According to HSE06 on r2SCAN+rVV10 geometries, a freestanding Hf₀.₅Zr₀.₅O₂ membrane with (100) faces and 6 cation layers, derived from the centrosymmetric Pbcn polymorph (indexed on a 4.9 × 5.7 × 5.2 Å cell, Hf and Zr in alternate planes, with 1 H2O taken up on each face per 30 Å² cell) (remark: the same calculation in r2SCAN+rVV10 missed its lab check; the bare film is only metastable) has an adsorption energy per H₂O relative to the bare film (negative if favorable) of -1.790 eV.

According to r2SCAN on r2SCAN+rVV10 geometries, a free-standing (001) film of 6 cation layers cut from tetragonal (P42/nmc) HfO2 (indexed on a 3.6 × 3.6 × 5.2 Å cell, with 2 NH3 taken up on each face per 25 Å² cell) (remark: not checked against measurements; the bare film is only metastable; it may have no barrier to the lower form; only metastable) has an adsorption energy per NH₃ relative to the bare film (negative if favorable) of -0.737 eV.

According to r2SCAN on r2SCAN+rVV10 geometries, a free-standing ZrO₂ slab (parent phase: polar orthorhombic Pca21, orientation: (001), cation layers: 6) (polar axis c, 1×2 cell, with 3 × (OH⁻ added on the positive face and H⁺ added on the negative face) per 53 Å² cell) (remark: not checked against measurements; includes the effect of the field from its faces' net charge; rough, as the bare film leaves this phase) has a reaction energy ΔE per +/− charge pair deposited on the surfaces of the adsorbate-free slab, with H₂O as reactant (negative if downhill) of -1.438 eV.